According to r²SCAN+D3(BJ), Sb3Te4 in R-3m has a density of 6.510 g/cm³, a mean distance to the nearest neighbour of 3.049 Å, a lattice constant a of 4.439 Å, a lattice constant c of 39.27 Å and a mean distance from the Te site to its first shell of neighbours of 3.105 Å. At the rVV10 level, Ti₂SSe₃ in P2/m, no. 10 shows a density of 4.567 g/cm³, a mean distance to the nearest neighbour of 2.525 Å, a lattice constant a of 6.042 Å, a lattice constant b of 3.493 Å, a lattice constant c of 12.57 Å and a β of the conventional cell of 91.12 °. At the PBEsol level, Sn₃MgPb₂S₆ in C2/m, no. 12 shows a density of 5.763 g/cm³, a mean distance to the nearest neighbour of 2.713 Å, a lattice constant a of 17.73 Å, a lattice constant b of 4.051 Å, a lattice constant c of 8.137 Å and a β of the conventional cell of 103.3 °. At the HSE06 level, NaP₃O₄Br₂ in Amm2, no. 38 shows a density of 3.788 g/cm³, a mean distance to the nearest neighbour of 2.111 Å, a lattice constant a of 4.828 Å, a lattice constant b of 4.895 Å, a lattice constant c of 12.60 Å and a mean distance from the P site to its 4 nearest neighbours of 1.882 Å.